Computed values

[RPBE] 4-atom zinc cluster on the (110) surface of tantalum, unreacted with the surface (remark: the same calculation in r2SCAN+rVV10 missed its lab check): E(heaped or upright) − E(flat-lying) = 0.76 eV
[HSE06+D3(BJ)//r2SCAN+rVV10] 4-atom Ir cluster on the bare m-ZrO2(-111) surface, unreacted with the surface (remark: the same calculation in r2SCAN+rVV10 missed its lab check): E(heaped or upright) − E(flat-lying) = -0.59 eV
[DFT-PBEsol] 6-atom cluster of magnesium on an α-cristobalite SiO2(101) slab terminated with 4.9 single silanols nm⁻², unreacted with the surface (remark: the same calculation in r2SCAN+rVV10 missed its lab check; may include a change of the surface itself; the flat form isn't level): E(heaped or upright) − E(flat-lying) = -0.73 eV
[r2SCAN+rVV10] Zn_5 cluster on the clean ZrN(100) surface, unreacted with the surface (remark: this method missed its lab check; a larger cell may hold a lower, longer shape; the program warned about an electronic state): E(heaped or upright) − E(flat-lying) = 0.42 eV